MnV$_2$Se$_4$ (C2/m, No. 12) | r²SCAN | maximum local spin magnetic moment μ$_{spin}$ within a sphere 4.28 μB
RaGdCuO$_2$(BO$_3$) (P4bm, No. 100) | r2SCAN+U | maximum local spin magnetic moment μ$_{spin}$ within a sphere 6.90 μB | average spin splitting within 1 eV below the valence band maximum 0.016 eV | average spin splitting within 1 eV above the conduction band minimum 0.011 eV | relative energy of the lowest-lying non-altermagnetic spin structure (lowest altermagnet taken as zero) 0.0 meV per magnetic atom
Mn$_2$ZnC (P6$_3$/mmc, No. 194) | r²SCAN | maximum local spin magnetic moment μ$_{spin}$ within a sphere 2.55 μB | average spin splitting within 1 eV below the valence band maximum 0.041 eV | average spin splitting within 1 eV above the conduction band minimum 0.029 eV | maximum current spin polarization 0.0 % | relative energy of the lowest-lying non-altermagnetic spin structure (lowest altermagnet taken as zero) 3.4 meV per magnetic atom
HfTaMn$_2$Ir$_2$Al$_2$ (P-4m2, No. 115) | r²SCAN | maximum local spin magnetic moment μ$_{spin}$ within a sphere 3.46 μB | relative energy of the lowest-lying non-altermagnetic spin structure (lowest altermagnet taken as zero) -4.1 meV per magnetic atom
ZnMn3N2 (P63/mmc) | r²SCAN | maximum local spin magnetic moment μ$_{spin}$ within a sphere 3.16 μB | relative energy of the lowest-lying non-altermagnetic spin structure (lowest altermagnet taken as zero) -165 meV per magnetic atom
Mn$_5$Si$_4$O$_{14}$ (P-1, No. 2) | r2SCAN+U | maximum local spin magnetic moment μ$_{spin}$ within a sphere 4.13 μB
Zr$_6$TiZn$_5$ (Cmmm, No. 65) | r²SCAN | maximum local spin magnetic moment μ$_{spin}$ within a sphere 1.54 μB
Fe5Si3 (Pbam) | r²SCAN | maximum local spin magnetic moment μ$_{spin}$ within a sphere 2.48 μB | relative energy of the lowest-lying non-altermagnetic spin structure (lowest altermagnet taken as zero) -61 meV per magnetic atom; vs measured: Fe5Si3 (D8_8 (Mn5Si3 type), P63/mcm): ordered moment 1.05 μB (for Fe, 0 K, 4d site)